Computed values

When electron attachment to an isolated Si(SiH3)2 molecule with dissociation into neutral Si(SiH3) and the SiH3⁻ anion is calculated with CCSD(T)//ωB97X-D3(BJ) (remark: not checked against measurements), the thermochemical threshold energy at 0 K is 1.28 eV. We ran DLPNO-CCSD(T)/CBS//B3LYP-D4 plus ωB97M-V/SMD solvation on the reaction of HF with the aluminum silicate model compound Al(OH)2(H2O)-OSi(OH)3 to break the Al–O bond under aqueous conditions (extra explicit waters: 3, etchant: 1 M, path: new group binds to the metal first) (remark: this method missed its lab check; includes the metal's uptake of water; the metal may hold too few waters; forms with a further bridge, which can be much lower, were left out) and found that its Gibbs energy of the reactant complex relative to the separated reactants (25 °C) is -5.4 kJ/mol, its Gibbs energy of the first transition state relative to the separated reactants (Al-F forms and H transfer, 25 °C) is 20.3 kJ/mol, its Gibbs energy of the first intermediate relative to the separated reactants (with the bond whole and a new group other than water on the metal, 25 °C) is -44.6 kJ/mol, its Gibbs energy of the second transition state relative to the separated reactants (H transfer, 25 °C) is -10.7 kJ/mol, its Gibbs energy of the second intermediate relative to the separated reactants (with the bond whole and a new group other than water on the metal, 25 °C) is -22.6 kJ/mol and its Gibbs energy of the third transition state relative to the separated reactants (Al-O breaks, 25 °C) is 1.7 kJ/mol. When bis(diethylamino)silane adsorbed on bare Mo(110) (1.12 nm² cell) is calculated with transition-state theory on rev-vdW-DF2//r²SCAN+rVV10 (remark: this method missed its lab check on desorption; crowded by its periodic images), the Arrhenius activation energy of molecular desorption (250 °C) is 3.23 eV, the log10 of the rate constant of molecular desorption in s⁻¹ (150 °C) is -18.0, the log10 of the rate constant of molecular desorption in s⁻¹ (250 °C) is -10.6, the log10 of the rate constant of molecular desorption in s⁻¹ (350 °C) is -5.6 and the log10 of the rate constant of molecular desorption in s⁻¹ (450 °C) is -2.0. When an F atom (in F3Si; bonded to Si; one of 3 alike) of reacted SiF4 (split into F3Si (on N) and F (on Si)) on a-Si3N4 surface at coverages of 4.3 nm⁻² for NH2 and 4.3 nm⁻² for NH (surface coverage 0.86 nm⁻²) is calculated with HSE06 ΔSCF on r²SCAN+rVV10 geometries (remark: its lab check passed, but had no case like this; one small patch, and a learned potential made the glass; the surface is metastable, as it has a lower form; other products may be lower), the core-level F 1s binding energy (from the vacuum level of the adsorbate-free surface, calibrated to one measured line) is 691.16 eV. When a 2-atom Ir cluster on a free monolayer of MoS2, with one top S in 16 missing (lowest form found, unreacted with the surface) is calculated with PBEsol (remark: the same calculation in r2SCAN+rVV10 missed its lab check; each separated part has a vacancy of its own), the binding energy per atom against isolated adatoms (positive if bound) is -0.19 eV and the energy to detach one atom as an isolated adatom is -0.38 eV. We ran LAK ΔSCF on r²SCAN geometries on an O atom (neighbours Ga at 1.89 Å (which has 5 O), Ga at 1.93 Å (5 O), In at 2.05 Å (4 O); 3.0 Å from the defect) at an O vacancy holding two H (charge 0; as two H on metals; the missing O was bonded to 1 In and 2 Ga; nearest metals Ga at 1.9 Å, In at 2.4 Å, In at 3.1 Å, Ga at 3.3 Å and Ga at 3.4 Å) in amorphous In-Ga oxide (In:Ga = 1:2) (remark: not checked against measurements; a learned potential made the glass; includes a lasting rearrangement of the glass) and found that its core-level O 1s binding-energy shift (relative to its element's mean in the defect-free film) is -0.73 eV. When the gas-phase ion-pair formation e⁻ + MeSH → CH3⁺ + SH⁻ + e⁻ (parent molecule: methanethiol) is calculated with B2GP-PLYP-D3(BJ)//ωB97X-D3(BJ) (remark: not checked against measurements), the thermochemical threshold energy at 0 K is 10.62 eV. We ran r²SCAN+rVV10 on the removal of one surface atom as AlF(g) on F/Al(111) with 7.3 F atoms nm⁻² adsorbed on the originally clean surface (0.83 nm² surface cell) (remark: not checked against measurements; a rebuilt layer, which a real surface needn't reach; an upper bound) and found that its removal energy (at the easiest site found, with any ligands taken from the surface) is 2.72 eV. We ran r²SCAN+rVV10//rev-vdW-DF2 on Al(CH3)F* → AlF* + CH3* on Al-terminated γ-TiAl(110) (remark: the same calculation in rev-vdW-DF2 missed its lab check; only an estimate, as no saddle converged; the slab's lower magnetic state isn't used; the top lies below the separated reactants or products) and found that its activation barrier from the adsorbed reactant is 0.60 eV. When B2 PdCu (Pm-3m) (r2SCAN structure) is calculated with HSE06 + Boltzmann transport with a constant relaxation time (remark: the same calculation in r2SCAN missed its lab check on Hall coefficients for a constant mean free path; the mean Hall coefficient's sign depends on the scattering that is assumed), the ordinary weak-field Hall coefficient at 295 K (negative if electron-like) is -1.20 ×10⁻¹⁰ m³/C. When the reaction Al(CH3)* + F* + CH4(g) → Al(CH3)2* + HF(g) at a top Al atom (originally bonded to 3 O and 3 F) on fluorinated α-Al2O3 (0001) surface with an F coverage of 15.3 nm⁻² (1.37 nm² surface cell) is calculated with HSE06-D3(BJ)//r²SCAN+rVV10 (remark: not checked against measurements), the reaction energy of the ligand's uptake is 3.06 eV. We ran PW6B95-D3(BJ)//ωB97X-D3(BJ) on the gas-phase reaction IrCl(CO)3 + HCOOH → Ir(HCOO)(CO)3 + HCl (remark: the same calculation in ωB97M-V missed its lab check on transition metals' reaction enthalpies) and found that its reaction enthalpy at 298 K is 43.5 kJ/mol. We ran rev-vdW-DF2 on RhCl adsorbed on Rh(111) precovered with 4.0 CO per nm² (1.01 nm² cell) and found that its shortest bond from adsorbate Rh to surface Rh is 2.53 Å, its shortest bond from adsorbate Cl to surface Rh is 2.40 Å and its Rh-Cl bond length within the adsorbate is 2.28 Å. When gaseous Ni(C2H4)(CO)3 (name: tricarbonyl(ethylene)nickel) is calculated with ωB97X-D3(BJ), the shortest Ni-C distance (center to ligand) is 1.815 Å, the longest Ni-C distance (center to ligand) is 2.142 Å, the C-Ni-C angle is 110 degrees, the smallest C-Ni-C2H4 angle is 106 degrees and the largest C-Ni-C2H4 angle is 111 degrees. We ran ωB97M-V//PBE0-D3(BJ) on the gas-phase reaction La(OEt)3 → La(OH)(OEt)2 + C2H4 (remark: not checked against measurements) and found that its reaction enthalpy at 298 K is 56.8 kJ/mol, its Gibbs energy of reaction at 298 K and 1 bar is 10 kJ/mol, its Gibbs energy of reaction at 500 K and 1 bar is -24 kJ/mol and its Gibbs energy of reaction at 700 K and 1 bar is -59 kJ/mol. When an O atom (bonded to 4 Al at 1.89 to 2.01 Å; 4.7 Å into the amorphous Al2SiO5 from the interface at the N face (000-1) of GaN) in a stack of Al2SiO5 on (0001) GaN is calculated with r²SCAN ΔSCF on HSE06 geometries (remark: atoms' shifts narrowly missed their lab check; one small model of the interface), the core-level O 1s binding-energy shift (relative to the mean line inside the amorphous Al2SiO5) is 1.40 eV. We ran PW6B95-D3(BJ)//ωB97X-D3(BJ) (ωB97X-V for some structures) on the reactant complex of the gas-phase reaction Ru(cymene) + Si(OH)4 → RuH(OSi(OH)3)(cymene) (triplet; second reactant: a molecular model of a silanol, in a model with no Si-H; surface modeled: silica; cymene: p-cymene) (remark: not checked against measurements) and found that its enthalpy at 298 K relative to the separated reactants is -71.7 kJ/mol. When the bound H–vacancy pair, with the vacancy on the C site, in vanadium(IV) carbide (VC) (Fm-3m, no. 225) (H coordinated by 6 V) is calculated with r2SCAN (remark: run without spin, though r2SCAN would give the crystal moments; rough, from a coarse k-mesh), the relaxation volume is -0.2 Å³. We ran rev-vdW-DF2 on r²SCAN+rVV10 geometries on one Ta atom on free-standing monolayer h-BN with a six-atom hole (one ring) whose 6 rim atoms each carry one H (remark: not checked against measurements; leaving the opening costs more; a lower state that displaces an atom of the sheet isn't counted) and found that its barrier to pass through the sheet from its deepest site is 0.41 eV. We ran ωB97M-V//ωB97X-D3(BJ) on gaseous CuI2 (name: copper diiodide) and found that its change in the anion's energy on relaxing from the neutral's geometry is -0.05 eV. When an isolated system of one neutral rhenium atom and one neutral gold atom (zero of energy at infinitely separated atoms, lowest electronic state obtained) is calculated with scalar-relativistic r²SCAN (remark: not checked against measurements; lacks spin-orbit coupling, which matters here), the interaction energy (1.1 Å apart) is 197.1 eV, the interaction energy (1.2 Å apart) is 123.7 eV, the interaction energy (1.3 Å apart) is 78.20 eV, the interaction energy (1.4 Å apart) is 49.79 eV, the interaction energy (1.5 Å apart) is 31.69 eV and the interaction energy (1.6 Å apart) is 19.65 eV. When the (010) surface of zirconium disilicide (ZrSi2) (Cmcm, no. 63) (outer planes as cut: Si/Zr/Si2/Zr at depths of 0.0/0.8/2.9/5.0 Å, axes: 3.7 × 14.8 × 3.7 Å) is calculated with r²SCAN+rVV10//rev-vdW-DF2 (remark: not checked against measurements), the work function is 4.29 eV. Experiment gives ZrSi2 (Cmcm) a work function of 3.95 eV. When the (30-31)[1-210] symmetric tilt grain boundary of hcp Os is calculated with r²SCAN + Landauer transport (remark: this method missed its lab check; may not be converged), the specific resistance is 1.08 fΩ m², the mean electron reflection probability is 56.0 % and the Landauer conductance per area is 0.5171 ×10¹⁵ S/m². When N trapped at a vacancy of Al in RhAl (Pm-3m) (N next to 4 Al and 1 Rh, one Rh atom moved from its own site to a site of Al) is calculated with PBEsol on rescaled r²SCAN geometries (remark: not checked against measurements), the binding energy of interstitial N to the vacancy (positive if they attract, without zero-point energy) is 0.28 eV and the binding energy of interstitial N to the vacancy (positive if they attract, with zero-point energy from r2SCAN) is 0.28 eV. We ran r²SCAN (VASP) on one Pb atom replacing one Si atom at the (5,3)-type triple Shockley SF on (0001) in carborundum (SiC) (P63mc, no. 186) (4H polytype, Zhdanov notation read towards the Si face, charge state 0) and found that its Bader charge of Pb (on the site nearest the fault plane) is 1.1 e, its shortest Pb-C distance (on the site nearest the fault plane) is 2.147 Å, its displacement of Pb off its site (on the site nearest the fault plane) is 0.00 Å, its Bader charge of Pb (far from the fault) is 1.1 e, its shortest Pb-C distance (far from the fault) is 2.150 Å and its displacement of Pb off its site (far from the fault) is 0.01 Å. We ran HSE06 on r²SCAN geometries on an O atom (bonded to 3 In and 1 Ga; to 2 In and 2 Ga without the defect; 2.51 Å from the defect) at interstitial H (charge -1; as H on metal; nearest metals Ga at 1.7 Å, Ga at 2.2 Å, In at 2.3 Å, In at 2.9 Å and Ga at 3.1 Å) in indium gallium oxide (amorphous, 1 In per 1 Ga) (remark: such values missed their lab check; a learned potential made the glass; usually not the lowest form at this charge; includes a lasting rearrangement of the glass) and found that its quadrupole coupling C_Q of ¹⁷O is 2.56 MHz. We ran RPBE//r²SCAN+rVV10 on the etch step (*Si)2(*SiF)Si• + SF6(g) → (*Si)2(*SiF)SiF + SF5(g) (the dangling bond taking F from SF6) on F-terminated Si(100)-(2×1), one F per dimer atom (1.18 nm² surface cell) (remark: r2SCAN+rVV10 missed its lab check on barriers; its electronic state is in doubt; semilocal DFT tends to lower or remove radicals' barriers) and found that its reverse barrier (from the adsorbed products) is 1.72 eV. When a Ga atom (with a share of the trapped electrons; neighbours O at 1.87, 1.88 and 1.98 Å; nearest metal Ga at 2.53 Å; 1.46 Å from the defect) at an O vacancy (charge 0; the missing O was bonded to 2 Ga and 1 Zn; nearest metals Ga at 1.4 Å, Ga at 1.5 Å, Zn at 2.8 Å, In at 2.9 Å and In at 3.4 Å) in InGaZnO4 (amorphous) is calculated with LAK on r²SCAN geometries (remark: such values missed their lab check; a learned potential made the glass; includes a lasting rearrangement of the glass), the quadrupole coupling C_Q of ⁷¹Ga is 15.7 MHz and the field-gradient asymmetry η is 0.85. We ran optB88-vdW//rev-vdW-DF2 on the splitting of adsorbed PF into fluorine and phosphorus adatoms on the ruthenium/silicon-terminated (110) face of RuSi with the CsCl crystal structure (remark: the same calculation in rev-vdW-DF2 missed its lab check) and found that its activation barrier from the adsorbed reactant is 0.29 eV. When gaseous V(NH2)⁺ (quartet, cation of: amidovanadium) is calculated with ωB97X-D3(BJ), the zero-point energy is 0.661 eV. We ran PBEsol on CaPtAs (I41md) (r2SCAN structure) and found that its ballistic conductance per area (across the (001) plane) is 0.171 ×10¹⁵ S/m², its ballistic conductance per area (across the (100) plane) is 0.330 ×10¹⁵ S/m², its ballistic conductance per area (across the (110) plane) is 0.370 ×10¹⁵ S/m², its ballistic conductance per area (across the (101) plane) is 0.330 ×10¹⁵ S/m² and its ballistic conductance per area (across the (111) plane) is 0.370 ×10¹⁵ S/m². When the reaction O-H* + MoO2Cl2 → O-MoO2Cl* + HCl (first ligand exchange) on m-ZrO2(-111) surface hydroxylated with 4.5 bridge-bonded OH per nm² (1.33 nm² surface cell) is calculated with r²SCAN+rVV10 (remark: this method missed its lab check on barriers), the activation barrier (from the adsorbed state) is 0.53 eV, the transition-state energy (relative to the separated reactants) is -2.05 eV, the reverse barrier (from the adsorbed products) is 0.30 eV and the overall barrier (largest rise from any state to a later one, desorption included) is 0.61 eV.